{"formula": "Nb3V8Al", "sg": "P3m1, trigonal", "case": "neutral Al-on-Nb antisite (next to 4 Nb and 12 V), supercell size: 36 atoms", "xc": "DFT-PBEsol", "D(E) averaged from about 0.4 eV below to about 0.4 eV above E_F [states/eV per atom]": 1.170}
{"formula": "LaIn3Bi2", "sg": "C2/c", "xc": "optPBE-vdW", "D(E) averaged from about 0.4 eV below to about 0.4 eV above E_F [states/eV per atom]": 0.558}
{"formula": "VCrIrSi", "sg": "F-43m, cubic", "case": "In substitutional on Si, 12.5% In substitution", "xc": "hybrid DFT (HSE06)", "D(E) averaged from about 0.4 eV below to about 0.4 eV above E_F [states/eV per atom]": 0.318}
{"formula": "Y5Si3", "sg": "P63/mcm", "case": "Pd substituting for Y (8-fold site), 10% Pd", "xc": "DFT (r2SCAN)", "D(E) averaged from about 0.4 eV below to about 0.4 eV above E_F [states/eV per atom]": 0.558}